| crystal | symmetry | functional | electron mass (in the ab plane) [m_e] | electron mass (along c) [m_e] |
|---|---|---|---|---|
| Sr2Ca2Sb2S | I4/mmm | r²SCAN+rVV10 | 0.23 | 1.0 |